Calculated properties

RPBE predicts that a (101) slab of Hf-Ni-Sn compound Hf2Ni2Sn (P4_2/mnm) has an adsorption energy of Cl by RPBE of -1.86 eV, an adsorption energy of OH by RPBE of -1.35 eV and an adsorption energy of Cl less that of OH by RPBE of -0.50 eV.
RPBE predicts that L12 uranium trialuminide(111) has an adsorption energy of Cl by RPBE of -1.82 eV, an adsorption energy of OH by RPBE of -1.41 eV and an adsorption energy of Cl less that of OH by RPBE of -0.41 eV.
RPBE predicts that Heusler SnNbNi2(110) has an adsorption energy of Cl by RPBE of -1.56 eV, an adsorption energy of OH by RPBE of -0.99 eV and an adsorption energy of Cl less that of OH by RPBE of -0.57 eV.
RPBE predicts that the (0001) surface of HfCu4In (P63mc) has an adsorption energy of Cl by RPBE of -0.98 eV, an adsorption energy of OH by RPBE of -0.58 eV and an adsorption energy of Cl less that of OH by RPBE of -0.40 eV.
RPBE predicts that a (110) slab of Ni-Pt-Al compound NiPtAl2 (Fm-3m) has an adsorption energy of Cl by RPBE of -0.84 eV, an adsorption energy of OH by RPBE of -0.65 eV and an adsorption energy of Cl less that of OH by RPBE of -0.18 eV.